Pd2 Pt1 Y1 in P4/mmm | DFT-r2SCAN | reflectance at 450 nm: 60 % | reflectance at 550 nm: 54 % | reflectance at 633 nm: 48 % | reflectance at 650 nm: 47 %
C18H14Cl4CuN4O10 in P-1 | r2SCAN+rVV10 | me* along [11̄0]: 26 m₀
Ag4 La1 Mg2 Sc1 in R3̄m | DFT-r2SCAN | elastic constant C11: 103 GPa | elastic constant C12: 54.8 GPa | elastic constant C13: 51.2 GPa | elastic constant C33: 71.1 GPa | elastic constant C44: 18.7 GPa | elastic constant C14: -5.1 GPa
Mn3 Si4 in I4/mmm | DFT-r2SCAN | Mn 3d electron count per atom (filled states): 6.3 | normalized first moment of the occupied Mn 3d projected density of states about EF: -2.00 eV | Si 3p electron count per atom (filled states): 2.8 | normalized first moment of the occupied Si 3p projected density of states about EF: -5.38 eV
I1 Te4 V1 in P1̄ | r2SCAN+rVV10 | V 3d electron count per atom (filled states): 4.1 | occupied V 3d band center relative to the valence band maximum: -1.60 eV | Te 5s electron count per atom (filled states): 1.9 | occupied Te 5s band center relative to the valence band maximum: -11.13 eV | Te 5p electron count per atom (filled states): 4.0 | occupied Te 5p band center relative to the valence band maximum: -2.93 eV
TaPt9Zn2 in P4/mmm | DFT-r2SCAN | average volume of tantalum atoms by Bader partitioning: 11.4 Å³ | average volume of platinum atoms by Bader partitioning: 16.6 Å³ | average volume of zinc atoms by Bader partitioning: 10.0 Å³
La2 Mg1 Pd4 Sb3 in P4̄m2 | DFT-r2SCAN | Mg quadrupolar coupling constant CQ (absolute value): 0.539 MHz | highest Mg NQR frequency: 0.162 MHz
F5 In1 Mn1 in C2/c | r2SCAN+U (remark: elastically unstable) | elastic constant C46: 14.2 GPa